{"compound": "Al4BNP4", "space_group": "R3m", "method": "MACE-MPA-0 (machine-learned potential)", "lowest optical phonon at the zone centre (negative if imaginary) [cm⁻¹]": 71.45}
{"compound": "CoCu3 intermetallic", "space_group": "P4/nmm", "method": "HSE06 hybrid DFT", "remark": "doubtful", "largest spin moment on one atom [μB]": 2.006}
{"compound": "W2Ta3Ni", "space_group": "P4/mmm", "system": "+4.5% shear strain between [001] and [100]", "method": "rev-vdW-DF2", "density of states within about 0.2 eV of the Fermi level [states/eV per atom]": 0.948}
{"compound": "CsMg2Sn2As3 (cesium magnesium tin arsenide)", "space_group": "Pmmm", "method": "r2SCAN meta-GGA", "volume [Å³ per atom]": 29.8}